First-principles data

r2SCAN run on InP, C(In) center, charge -1, C relaxed off the site (remark: rough, as its electronic state depends on the k-points) finished: on-site IFC of C (softest axis) = 3.3 eV/Å², on-site IFC of C (intermediate axis) = 20.2 eV/Å², on-site force constant of C along the stiffest direction = 20.2 eV/Å²